DFT results

* magnesium cadmium selenide (Mg2CdSe3) (space group Cc, no. 9), Cd on the Se site (CdSe), site 4a at 0.37 0.09 0.12: hybrid DFT (HSE06) transition level above valence band (+1/0) 1.94 eV, transition level below conduction band (+1/0) 0.94 eV
* lutetium tungsten oxide (Lu2WO6) (space group P2/c, no. 13), H at an interstitial site (H_i): hybrid DFT (HSE06) transition level above valence band (+1/0) 3.84 eV, transition level below conduction band (+1/0) 0.87 eV, transition level above valence band (0/-1) 4.34 eV, transition level below conduction band (0/-1) 0.37 eV
* hafnium titanium sulfide (Hf2TiS6) (space group C2/m, no. 12), Hf self-interstitial (Hf_i): hybrid DFT (HSE06) (remark: further charges may be stable) transition level above valence band (+4/+3) 1.23 eV, transition level below conduction band (+4/+3) 0.08 eV, transition level above valence band (+3/+2) 1.26 eV, transition level below conduction band (+3/+2) 0.04 eV, transition level above valence band (+2/+1) 1.29 eV, transition level below conduction band (+2/+1) 0.02 eV
* Ag2HgSSnTe3 (space group Cm, no. 8), F atom occupying a Te lattice site (FTe), site 2a at 0.64 0 0.19: hybrid DFT (HSE06) transition level above valence band (+1/0) 0.55 eV, transition level below conduction band (+1/0) 0.00 eV